Computed values

Compound & Case & Functional & Remark & Result \\
\hline
monoclinic HfO$_{2}$ & N interstitial next to substitutional Sn on the Hf site, charge +2, C1 symmetry, local vibrational mode: the highest of 2 & RPBE at r2SCAN's lattice & its lab check passed, but had no case like this & harmonic vibrational wavenumber 1079 1/cm \\
Si & H interstitial next to C on a lattice site, charge 0, C3v symmetry, local vibrational mode: the 3rd highest of 4, 2-fold degenerate & RPBE at r2SCAN's lattice & - & vibrational wavenumber in the harmonic approximation using a cell with 64 sites and a single k point 632 1/cm \\